Computed values

bare Ru(0001) versus methylated amorphous SiO₂ (a model of SiOCH), with 2.8 Si-CH₃ and 1.4 OH per nm², initial uptake of bis(ethylcyclopentadienyl)ruthenium after the inhibitor 1,2,4-triazole (100 Pa; a layer with a one-molecule gap in each cell wherever it stays), precursor at 10 Pa
functional: transition-state theory on optB88-vdW//r2SCAN+rVV10 (no better than guessing on published processes)
remark: r2SCAN+rVV10 missed its lab check on sticking probabilities; first steps on ideal surfaces, not a film's selectivity; one patch of a glass that a learned potential made; the limits are for a further step that takes 1 s or no time; the slab may have a lower form; this approach missed its lab check on selectivity; uptake on Ru(0001) may be too high; uptake on SiOCH may be too high
lower limit of log10 of the uptake rate on Ru(0001) over that on SiOCH (150 °C): 14.4
upper limit of log10 of the uptake rate on Ru(0001) over that on SiOCH (150 °C): 18.1